Computed values

crystal	symmetry	case	theory	remark	result
CdSe (cadmium(II) selenide)	P42/mnm, tetragonal	+4.5% biaxial strain in the (100) plane	r2SCAN	doubtful: two programs disagree under PBEsol	total energy per atom referenced to zero strain 17.27 meV/atom
SnSiO4	P312	+1.5% biaxial strain in the (0001) plane	r2SCAN	-	total energy per atom referenced to zero strain 3.854 meV/atom; average in-plane normal stress (+ tensile, − compressive) 2.311 GPa